First-principles data

reaction Ru(cod)(CO)3(g) + 8 O2(g) → Ru(s) + 8 CO2(g) + 3 CO(g) + 6 H2(g), cod: 1,5-cyclooctadiene by r²SCAN+rVV10//rev-vdW-DF2 (remark: this method missed its lab check, putting depositions too far uphill) -> ΔE_elec of reaction -27.59 eV, Gibbs free energy change at 200 °C for gaseous reactants and products each at 1 bar -33.57 eV, Gibbs free energy change at 300 °C for gaseous reactants and products each at 1 bar -34.59 eV, Gibbs free energy change at 400 °C for gaseous reactants and products each at 1 bar -35.62 eV
reaction Mo(N(CH3)2)4(g) + 2 NH3(g) → Mo(s) + 2 CH3NCH2(g) + 4 CH3NH2(g) by optB88-vdW//rev-vdW-DF2 (remark: this method missed its lab check, putting depositions too far uphill) -> ΔE_elec of reaction 1.38 eV, Gibbs free energy change at 200 °C for gaseous reactants and products each at 1 bar -1.13 eV, Gibbs free energy change at 300 °C for gaseous reactants and products each at 1 bar -1.63 eV, Gibbs free energy change at 400 °C for gaseous reactants and products each at 1 bar -2.13 eV
the reaction Rh(CH2CHCHCH2)Cp(g) + 1/4 CH3CH2OH(g) → Rh(s) + CpH(g) + CH2CHCHCH2(g) + 1/4 CH2CO(g) by r²SCAN+rVV10//rev-vdW-DF2 (remark: this method missed its lab check, putting depositions too far uphill) -> ΔE_elec of reaction 0.60 eV, Gibbs free energy change at 200 °C for gaseous reactants and products each at 1 bar -0.36 eV, Gibbs free energy change at 300 °C for gaseous reactants and products each at 1 bar -0.54 eV, Gibbs free energy change at 400 °C for gaseous reactants and products each at 1 bar -0.72 eV